Computed values

1. (110)-oriented tetragonal Zr3Ti2N5 surface (space group #139), 8.9 Å film: LDA (remark: doubtful: it includes the strain energy of another functional's geometry) surface energy γ 1.7 J/m^2